Computed values

Calculations on NH2 adsorbed on Ru(0001) precovered with 1.9 chd per nm² (1.59 nm² cell, chd: 1,3-cyclohexadiene) with RPBE//rev-vdW-DF2 (remark: the same calculation in rev-vdW-DF2 missed its lab check on clean surfaces; the clean surface's cell may differ in width) yield an adsorption energy penalty vs. the clean surface (positive = weaker binding) of 0.18 eV.

With HSE, we obtain for P on Si's site in beta-Si3N4 [P63/m] (charge -1, P relaxed off the site, like an interstitial beside a vacancy) (remark: its small supercell probably lowers the symmetry) a distance r(P–N) to the nearest N (counting atoms neighbouring P or its initial position) of 1.71 angstrom, a k_stretch(P–N) for the N closest to P among those adjacent to it or to its initial site of 15.3 eV/Å², a d(P–N) for the 2nd–3rd closest N neighboring P or its starting site of 1.76 angstrom, a P–N stretching force constant for the 2nd to 3rd nearest N atoms among the neighbors of P and of its initial site of 11.2 eV/Å², an interatomic distance between P and the 4th nearest of the nitrogen atoms neighboring it or its starting position of 3.22 angstrom and a P–N bond-stretching force constant (4th closest N atom among the neighbours of P and of its original site) of -0.9 eV/Å².

With r²SCAN, we obtain for S on O's site in InGaZnO4 [P2/m] (with its cations ordered, in its lowest form at each charge) (remark: not checked against measurements) a lowest eigenvalue of the elastic dipole tensor in charge state 0 (positive for lattice expansion) of 12.0 eV, a middle principal value of the elastic dipole tensor P_ij at q = 0 (positive = expands the crystal) of 12.5 eV and a largest eigenvalue of the defect force-dipole tensor at charge 0 (positive when the defect expands the lattice) of 18.7 eV.

With HSE06 ΔSCF on r²SCAN+rVV10 geometries, we obtain for a C atom (bonded to H, 2 C and La; one of 12 alike) of intact adsorbed La(iPrCp)3 on α-cristobalite SiO2(101) with 4.9 single silanols per nm² (coverage 0.61 per nm²) (remark: its lab check passed, but had no case like this; less sure, as electrons probably drifted into a level that the hole pulls down) an E_B(C 1s) (adsorbate-free surface E_vac = 0, calibrated to one experimental line) of 288.82 eV.

Calculations on the third transition state in the aqueous cleavage of the Si-Si bond of SiH2(OH)-Si(SiH3)2GeH3 (a cluster model of SiGe) by OH⁻ (3 further explicit waters, etchant at 1 mol/L, associative path; at this point: H transfer) with ωB97M-V/SMD//B3LYP-D4 yield an IAO charge on the central Si atom of 1.35 e and an IAO atomic charge on the departing Si atom of -0.26 e.

With ωB97M-V//ωB97X-D3(BJ), we obtain for the gas-phase dissociation TaCl5(SMe2) → TaCl5 + Me2S (remark: not checked against measurements) a bond dissociation energy (BDE) at 0 K of 0.95 eV.

Calculations on the etch step (*Ge)(*GeH)(*Si)SiF + HF(g) → (*GeH)(*Si)SiF2 + *GeH (HF breaking the Si-Ge back bond) on (100) surface of Si0.5Ge0.5 in the 2×1 reconstruction with one H at each end of every dimer (Si site with initial bond lengths Si–F 1.61 Å, Si–Si 2.36 Å, Si–Ge 2.39 and 2.46 Å, cleavage of the 2.39 Å bond, 1.22 nm² surface cell) with r²SCAN+rVV10 (remark: one random arrangement of the alloy) yield a change in outward dipole moment per cell from the initial surface to the transition state of -0.04 e Å, a TS Hirshfeld charge (reacting Ge atom) of -0.04 e, a TS Hirshfeld charge (reacting Si atom) of 0.25 e, a TS Hirshfeld charge (reacting F atom) of -0.10 e, a TS Hirshfeld charge (reacting H atom) of 0.07 e and a shift in the cell's outward dipole moment in the adsorbed-product state, referenced to the surface before the step of -0.10 e Å.

Calculations on an In atom (bonded to 6 O; 3.49 Å from the defect) at an O vacancy holding two H (charge +2; as one H on metal and a hydroxyl; the missing O was bonded to 4 In; nearest metals In at 2.1 Å, In at 2.2 Å, In at 2.7 Å, In at 3.1 Å and In at 3.5 Å) in amorphous ternary oxide containing indium and zinc in a mole ratio of 2 to 1 with r²SCAN (remark: such values missed their lab check, which had only other elements; a learned potential made the glass) yield a ¹¹⁵In nuclear quadrupole coupling constant (C_Q) of -166 MHz and an EFG asymmetry parameter η of 0.84.

With r²SCAN+rVV10, we obtain for AlMe2Cl adsorbed on bare TiN(111), ending in Ti (adsorbed as the whole molecule, 1.08 per square nanometre) (remark: this method missed its lab check; the slab's magnetism is unchecked; the slab's magnetism is probably much exaggerated; counts from the monomer, though the vapour can be largely dimers; at best metastable, as a reacted form is lower in r2SCAN+rVV10) an adsorption energy, negative when adsorption is favourable of -2.89 eV.

Calculations on aqueous [SbF2(OH)2]⁻ (seesaw, singlet) with ωB97M-V/SMD//B3LYP-D4 with 12 explicit outer waters yield a total IAO charge on the outer water molecules of -0.30 e.

With ωB97M-V/C-PCM//B3LYP-D4, we obtain for the aqueous reaction with reactants H2O and SiH(OH)2(GeH3) and products SiH(OH)3 and GeH4 (1 M undissociated species in pure water, implicit solvent only) (remark: checked against only a few measurements) a ΔG of reaction (25 °C) of -118.1 kJ/mol.

Calculations on the etch step Br2(g) → Br (on 1 Al) + Br (on 1 O) (Br2 breaking its Br-Br bond) on bare α-Al2O3(0001) slab (simulation box with 1.37 nm² in-plane area) with HSE06-D3(BJ)//r²SCAN+rVV10 (remark: not checked against measurements) yield a reaction barrier measured from the adsorbed initial state of 0.37 eV, a TS energy relative to isolated reactants of -0.37 eV and a reverse barrier (from the adsorbed state) of 0.28 eV.